Computed values

r2SCAN run on amorphous 1:1:2 indium-gallium-zinc oxide, 11 O atoms (those within 4 Å of the defect) at interstitial H (charge -1; as H on metal; nearest metals Ga at 1.6 Å, In at 2.2 Å, Zn at 2.6 Å, Zn at 2.7 Å and Ga at 3.6 Å) (remark: not checked against measurements; a learned potential made the glass; usually not the lowest form at this charge; includes a lasting rearrangement of the glass; without the cell's charged background, about 0.2 eV higher per unit of positive charge) finished: mean O 1s ΔBE (initial state, same atoms, defective minus defect-free) = -0.13 eV
r2SCAN run on amorphous 2:3:1 indium-gallium-zinc oxide, 13 O atoms (those within 4 Å of the defect) at an O vacancy (charge +2; the missing O was bonded to 1 In, 2 Ga and 1 Zn; nearest metals Zn at 2.2 Å, Ga at 2.3 Å, Ga at 2.3 Å, In at 2.5 Å and Ga at 3.3 Å) (remark: not checked against measurements; a learned potential made the glass; includes a lasting rearrangement of the glass; without the cell's charged background, about 0.2 eV higher per unit of positive charge) finished: mean O 1s ΔBE (initial state, same atoms, defective minus defect-free) = 0.23 eV
r2SCAN run on amorphous In-Ga oxide (In:Ga = 1:2), 11 non-hydroxyl O atoms (those within 4 Å of the defect) at interstitial H (charge +1; as a hydroxyl; nearest metals Ga at 2.3 Å, In at 2.6 Å, In at 2.6 Å, Ga at 2.7 Å and Ga at 2.7 Å) (remark: not checked against measurements; a learned potential made the glass; without the cell's charged background, about 0.2 eV higher per unit of positive charge) finished: mean O 1s ΔBE (initial state, same atoms, defective minus defect-free) = 0.08 eV
r2SCAN run on low-density a-InGaZnO4 (ρ = 5.24 g/cm³), 11 O atoms (those within 4 Å of the defect) at an O vacancy (charge +2; the missing O was bonded to 1 In and 2 Ga; nearest metals Ga at 2.0 Å, In at 2.6 Å, Zn at 2.8 Å, Ga at 2.8 Å and Ga at 3.2 Å) (remark: not checked against measurements; a learned potential made the glass; includes a lasting rearrangement of the glass; without the cell's charged background, about 0.2 eV higher per unit of positive charge) finished: mean O 1s ΔBE (initial state, same atoms, defective minus defect-free) = 0.08 eV